Calculated properties

With LDA, we obtain for the (100) surface of PtPdF8 (C2) (6.7 Å film) (remark: doubtful: it includes the strain energy of another functional's geometry) an E<sub>surf</sub> of 0.61 J m⁻².
With PBE, we obtain for the orthorhombic ordered Hf<sub>0.5</sub>Zr<sub>0.5</sub>O<sub>2</sub> (100) surface (Pmmn) (7.2 Å film) an E<sub>surf</sub> of 0.92 J m⁻².
Calculations on the defect stannite zinc thiogallate (101) surface (4.6 Å film) with PET-MAD-S 1.6 (machine-learned potential) yield an E<sub>surf</sub> of 0.62 J m⁻².
Calculations on the (001) surface of ScGaO3 (Pnma) (5.0 Å film) with PBEsol yield an E<sub>surf</sub> of 1.49 J m⁻².
With PET-OMat-S (machine-learned potential), we obtain for the WC-type niobium mononitride (11-20) surface (P-6m2) (5.9 Å film) an E<sub>surf</sub> of 2.68 J m⁻².
Calculations on the rhombohedral TiTaCN (11-20) surface (R3m) (7.7 Å film) with SevenNet-0 (machine-learned potential) yield an E<sub>surf</sub> of 2.42 J m⁻².
Calculations on the (010) surface of SnSiO4 (Cmmm) (6.4 Å film) with LAK (remark: doubtful: it includes the strain energy of another functional's geometry) yield an E<sub>surf</sub> of 1.25 J m⁻².
Calculations on the wurtzite zinc(II) selenide (10-10) surface (10.3 Å film) with PBEsol yield an E<sub>surf</sub> of 0.37 J m⁻². Experiment gives ZnSe (F-43m) a surface energy of 0.6 J/m² ((110) face, fracture energy, fracture experiments).